First-principles data

[r2SCAN] amorphous quaternary In-Ga-Zn-O oxide, In:Ga:Zn = 2:1:3 by atom count (remark: a learned potential made the glass): average CN of O = 3.71
[r2SCAN] amorphous quaternary In-W-Zn-O oxide, In:W:Zn = 3:1:2 by atom count (remark: a learned potential made the glass; not checked against measurements): average CN of O = 3.24
[r2SCAN] amorphous quaternary In-Ga-Zn-O oxide, In:Ga:Zn = 3:2:1 by atom count (remark: a learned potential made the glass): average CN of O = 3.51